{"formula": "KCu3S2 (100) surface", "sg": "C2/m, #12", "case": "6.6 Å film", "xc": "LAK", "remark": "doubtful: it includes the strain energy of another functional's geometry", "surface energy [J/m²]": 0.37}
{"formula": "Ti4VCN4 (001) surface", "sg": "Immm, #71", "case": "14.9 Å film", "xc": "r²SCAN", "remark": "doubtful: it includes the strain energy of another functional's geometry", "surface energy [J/m²]": 2.99}
{"formula": "FeCoNi (010) surface", "sg": "Imm2, #44", "case": "5.3 Å film", "xc": "EAM (force field)", "surface energy [J/m²]": 1.84}
{"formula": "CrB-type niobium monoboride (001) surface", "case": "9.5 Å film", "xc": "PBEsol", "remark": "doubtful: it includes the strain energy of another functional's geometry", "surface energy [J/m²]": 3.55}
{"formula": "stishovite (SiO2)", "sg": "P42/mnm", "case": "(001) surface, 6.7 Å film", "xc": "SevenNet-l3i5 (machine-learned potential)", "surface energy [J/m²]": 2.56, "observed": "SiO2 (phase not stated): mean surface energy 0.2577 J/m² (powder, filler surface in air, sum of dispersion and polar components, gravimetric wetting measurement)"}
{"formula": "Si4C3Ge (010) surface", "sg": "Cm, #8", "case": "8.1 Å film", "xc": "PBE", "surface energy [J/m²]": 0.90}
{"formula": "AgIn (11-20) surface", "sg": "P-6m2, #187", "case": "9.7 Å film", "xc": "WC", "remark": "doubtful: it includes the strain energy of another functional's geometry", "surface energy [J/m²]": 0.63}
{"formula": "ZrVSi", "sg": "P4/nmm", "case": "(100) surface, 9.2 Å film", "xc": "PET-MAD-S 1.6 (machine-learned potential)", "surface energy [J/m²]": 2.58}
{"formula": "NiAl2 (10-10) surface", "sg": "P-3m1, #164", "case": "12.0 Å film", "xc": "LDA", "surface energy [J/m²]": 1.35}
{"formula": "InGaAlAs3 (11-20) surface", "sg": "P3m1, #156", "case": "6.2 Å film", "xc": "PET-OMat-S (machine-learned potential)", "surface energy [J/m²]": 0.56}
{"formula": "Mn3Sn (0001) surface", "sg": "P63/mmc, #194", "case": "6.4 Å film", "xc": "PBEsol", "surface energy [J/m²]": 1.95}
{"formula": "CoPtNi (100) surface", "sg": "P4/nmm, #129", "case": "3.9 Å film", "xc": "PBEsol", "surface energy [J/m²]": 2.48}
{"formula": "ordered Sn0.8Ge0.2Se0.2Te0.8 (11-20) surface", "sg": "R3m, #160", "case": "4.4 Å film", "xc": "LDA", "remark": "doubtful: it includes the strain energy of another functional's geometry", "surface energy [J/m²]": 0.32}
{"formula": "zinc zirconate (ZnZrO3)", "sg": "R3c, #161", "case": "(11-20) facet, 10.6 Å film", "xc": "SevenNet-l3i5+D3(BJ) (machine-learned potential)", "surface energy [J/m²]": 1.47}
{"formula": "ordered Ge0.5Si0.5O2 (100) surface", "sg": "P-421m, #113", "case": "8.6 Å film", "xc": "vdW-DF-C09", "remark": "doubtful: it includes the strain energy of another functional's geometry", "surface energy [J/m²]": 1.50}
{"formula": "InGaAlSb3", "sg": "Imm2", "case": "(100) surface, 8.9 Å film", "xc": "PET-OMAD-S (machine-learned potential)", "surface energy [J/m²]": 0.50}
{"formula": "vacancy-ordered double perovskite cesium tellurium chloride (111) surface", "case": "6.0 Å film", "xc": "r²SCAN", "surface energy [J/m²]": 0.08}
{"formula": "ordered PdSn0.5Ge0.5 (100) surface", "sg": "Pmn21, #31", "case": "7.1 Å film", "xc": "LDA", "surface energy [J/m²]": 1.39}
{"formula": "ordered Mg0.25Zn0.75O (11-20) surface", "sg": "P3m1, #156", "case": "6.6 Å film", "xc": "SevenNet-l3i5 (machine-learned potential)", "surface energy [J/m²]": 0.99}
{"formula": "Zn5S4Te", "sg": "I-4m2", "case": "(100) surface, 3.9 Å film", "xc": "PET-OMat-S+D3(BJ) (machine-learned potential)", "remark": "doubtful: the cells may differ in a second way, such as a distortion that only some of them made, so their differences needn't come from the stated change", "surface energy [J/m²]": 0.50}
{"formula": "thorium oxysulfide (ThOS)", "sg": "P4/nmm, #129", "case": "(100) facet, 7.9 Å film", "xc": "PET-MAD-S 1.6 (machine-learned potential)", "surface energy [J/m²]": 1.15}
{"formula": "ordered Na1.5Li1.5Sb (11-20) surface", "sg": "P3m1, #156", "case": "10.1 Å film", "xc": "PBE", "surface energy [J/m²]": 0.30}
{"formula": "Ni3In2Bi2 (010) surface", "sg": "C2/m, #12", "case": "10.4 Å film", "xc": "PET-OMat-S (machine-learned potential)", "surface energy [J/m²]": 0.82}
{"formula": "w-indium nitride (10-10) surface", "case": "12.2 Å film", "xc": "LDA", "remark": "doubtful: it includes the strain energy of another functional's geometry", "surface energy [J/m²]": 1.45}